Computed values

rev-vdW-DF2 gives the band of the O-H stretch of weakly hydrogen-bonded OH bonded to Si (2 modes per cell) at the reacting site before the step O-H* + O-HfBr3* → (O)2HfBr2* + HBr (earlier: HfBr4 binds at O-H and loses Br as HBr) on a-SiO2 with 4.1 surface OH sites per nm² (cell area 1.5 nm²) (remark: such values missed their lab check in r2SCAN+rVV10; one small patch, and a learned potential made the glass) an intensity-weighted average harmonic wavenumber of 3566 cm⁻¹.